We ran r2SCAN+rVV10 on a (0 1 0)-oriented orthorhombic CoNi2Te2 surface [Ibam] (10.4 Å slab) and found that its DOS within ~0.2 eV of EF is 0.690 states/eV per atom.
When a neutral H interstitial in Mg6Y2Zr [P6/mmm] (27-atom cell, from the pure elements) is calculated with MS-B86bl (remark: doubtful: it includes the strain energy of another functional's geometry), the defect formation energy is -0.49 eV.
When a (1 1 0)-oriented tetragonal MgTaNi2 surface [P4/mmm] (8.7 Å slab) is calculated with GGA-PBEsol, the DOS within ~0.2 eV of EF is 0.593 states/eV per atom.
We ran r²SCAN on a (1 1 0)-oriented tetragonal La4AgAl surface [P4/mmm] (8.2 Å slab) and found that its surface energy σ is 0.75 J/m2.
When CrZr2TaC4 [Cmmm] is calculated with HSE, the DOS within ~0.4 eV of EF is 0.134 states/eV per atom, the spin polarization ratio near the Fermi energy is 21.28 % and the largest on-site spin moment is 2.687 μ_B.
When Pd_Hf (15-fold site) in trigonal Hf5Si3 [P-31m] (1-in-30 replacement) is calculated with r²SCAN, the DOS within ~0.4 eV of EF is 0.465 states/eV per atom.
We ran rVV10 on a freestanding sheet of hexagonal TeAsCl [P63mc] (layer count 5) and found that its calculated energy gap is 0.00 eV.
We ran HSE on V_Mg^× in trigonal MgLaNi2Ga2 [P-3m1] (24-atom supercell, elemental reference states) (remark: doubtful: it includes the strain energy of another functional's geometry) and found that its defect formation energy is 2.07 eV.